Simulation summary

With r²SCAN+rVV10, we obtain for francium oxide in R-3m an electron band mass of 0.26 m₀.

Calculations on K3Pb2USe6 in C2/m with r²SCAN+rVV10 yield an electron band mass of 14.00 m₀.

With r²SCAN+rVV10, we obtain for RaLa2MnS5 in I4/mcm an electron band mass of 0.60 m₀.

With r2SCAN meta-GGA, we obtain for AcBeThN3 in P21/m an electron band mass of 0.56 m₀.

With r²SCAN+U, we obtain for wolframite-type nickel tungsten oxide an electron band mass of 2.70 m₀.

Calculations on Ca4CrN4 in P-1 with r2SCAN meta-GGA yield an electron band mass of 1.10 m₀.

With r²SCAN+rVV10, we obtain for KBa2USe5 in Immm an electron band mass of 5.80 m₀.

Calculations on Y6TaO12 in R-3 with r2SCAN meta-GGA yield an electron band mass of 6.50 m₀.

Calculations on MnW(PO4)2 in P21/m with r²SCAN+U yield an electron band mass of 3.50 m₀.

Calculations on K3LiPa2S6 in C2/m with r²SCAN+rVV10 yield an electron band mass of 5.50 m₀.

With r2SCAN meta-GGA, we obtain for BaSc2(P2O7)2 in P-1 an electron band mass of 10.00 m₀.

Calculations on Pd2GeO6 in Pnnm with r2SCAN meta-GGA yield an electron band mass of 0.98 m₀.

Calculations on GeNTe in Cm with r²SCAN+rVV10 yield an electron band mass of 0.39 m₀.

Calculations on FePdCl5 in C2/c with r²SCAN+U+rVV10 yield an electron band mass of 1.40 m₀.

With r²SCAN+rVV10, we obtain for TlGeON in Pca21 an electron band mass of 0.51 m₀.

Calculations on PrUO4 in R-3m with r²SCAN+U yield an electron band mass of 15.00 m₀.